Calculated properties

trigonal Hf3S4Se2 (P3m1, #156) | rVV10 (remark: without LO-TO splitting) | highest phonon wavenumber at q = 0 (without LO–TO splitting) 312 cm^-1
tetragonal ZrSnTe (P4/nmm, #129) | r²SCAN (remark: doubtful: it includes the strain energy of another functional's geometry) | enthalpy of formation -0.78 eV per atom